DFT results

formula	space group	case	method	remark	result	measured
PbSn2S3	#164	-	DFT (PBE)	-	formation enthalpy -0.45 eV atom⁻¹	-
Ag3LiCd2	P-3m1	-	MS2	-	electronic density of states near the Fermi level (within about 0.4 eV) 0.280 states/eV per atom	-
TaTiSi4(100) surface	#12	slab thickness = 6.8 Å	DFT (PBEsol)	doubtful	electronic density of states near the Fermi level (within about 0.2 eV) 0.589 states/eV per atom	-
rutile VO2	P42/mnm	W substituting for V, 1 in 8	hybrid DFT (HSE06)	-	total magnetic moment per cell 9 μ_B; maximum spin magnetic moment on a single atom 1.281 μ_B	-
tungsten diphosphide(010) surface	#36	slab thickness = 5.6 Å	revPBE	-	electronic density of states near the Fermi level (within about 0.2 eV) 0.768 states/eV per atom	-
Na3BiO4	P2/c	neutral Bi vacancy, 32-atom cell	DFT (PBEsol)	-	total magnetic moment per cell 5.001 μ_B; maximum spin magnetic moment on a single atom 0.834 μ_B	-
ordered CsCl0.5Br0.5	#123	-	DFT (PBE)	-	cell parameter a 5.118 angstrom; c 7.238 angstrom; density ρ 3.339 g cm⁻³; mean NN distance 3.619 angstrom; average distance d_avg from Cs to the 6 nearest atoms 3.619 angstrom	-
zinc silicon nitride	#156	-	DFT (PBEsol)	doubtful	average electronic part of the relative permittivity 5.953	-
PdRuGeSi(100) surface	#4	slab thickness = 9.6 Å	DFT (PBEsol)	-	surface energy 1.56 J/m2	-
CrKRb2F6(110) surface	#225	slab thickness = 12.7 Å	DFT (PBE)	-	magnetic moment 0.30 Bohr magnetons per atom	-
ordered Ge0.25Si0.75	#160	neutral interstitial F, 32-atom host supercell, Si-rich regime	DFT (PBEsol)	-	formation enthalpy -1.54 eV	-
Sn3In3Au2Ni2	#156	-	DFT (PBE)	doubtful: it includes the strain energy of another functional's geometry	formation enthalpy -0.16 eV atom⁻¹	-
VNb2CN2(001) surface	#139	slab thickness = 20.0 Å	PW91	-	electronic density of states near the Fermi level (within about 0.2 eV) 0.550 states/eV per atom	-
ordered GaTe0.5Se0.25S0.25	#6	2D sheet, number of layers: 1	PBE+D3(BJ)	-	cleavage energy E_cl 0.30 J/m2	-
MoHfN2(11-20) surface	#187	slab thickness = 5.9 Å	DFT (PBE)	doubtful: it includes the strain energy of another functional's geometry	surface energy 2.22 J/m2	-
CoFe	Pm-3m	-	DFT (r2SCAN)	doubtful: it includes the strain energy of another functional's geometry	formation enthalpy -0.22 eV atom⁻¹	-
Ga2AlBN2P2	Pm	-	DFT (r2SCAN)	-	volume per atom 13.5 Å³/atom	-
ordered Ga0.5Al0.5N(010) surface	#26	slab thickness = 5.5 Å	DFT (PBE)	-	IP 5.71 eV	-
MoWN2	P-6m2	-	DFT (r2SCAN)	-	calculated E_gap 0.00 eV	-
Ag6AlSb	Pmm2	-	DFT (PBEsol)	-	volume per atom 17.5 Å³/atom	-
Al2BN3	-	2D sheet	DFT (PBEsol)	-	IP 5.41 eV	-
InGaSe3	R3m	sheet, 1 layer	DFT (LDA)	doubtful: it includes the strain energy of another functional's geometry	formation enthalpy -0.48 eV atom⁻¹	-
ordered LaAl0.5Ga0.5O3	#148	-	DFT (PBEsol)	doubtful	harmonic average of the effective mass of holes over crystal directions 1.629 m0	-
ZnMg2O3(001) surface	#71	slab thickness = 9.1 Å	PW91	-	IP 4.10 eV	-
HfSnGeSiO8	C2	-	RPBE	doubtful: it includes the strain energy of another functional's geometry	energy relative to the composition-weighted average of Sn2GeSiO8 and Hf2GeSiO8 in their I-4 forms -9.135 meV per atom	-
ZnMgSiO4	#74	neutral O-site vacancy (next to 1 Mg, 1 Si and 2 Zn), supercell size: 28 atoms, reference: pure elements	DFT (PBEsol)	-	formation enthalpy 5.18 eV	-
ordered Ge0.5Si0.5O2(010) surface	#65	slab thickness = 6.1 Å	DFT (PBEsol)	-	IP 8.00 eV	-
wurtzite CdTe	P63mc	(10-10) surface, 4.0 Å film	PBE0@PBE	-	IP 6.23 eV	CdTe (F-43m): ionisation energy 5.8 eV
CuPt-ordered Ga0.5Al0.5As	-	-	PBE0@PBE	-	calculated largest E_g near the Fermi energy 2.200 eV; calculated HOMO-LUMO energy gap ΔE_HL 2.200 eV	-
BiCdS2Br(010) surface	#12	slab thickness = 6.0 Å	DFT (LDA)	-	IP 5.76 eV	-
WMo2Se3Te3	-	2D sheet	DFT (PBEsol)	doubtful	IP 5.47 eV	-
Sr5Sb2PO12	P-1	-	DFT (PBEsol)	-	formation enthalpy -2.31 eV atom⁻¹	-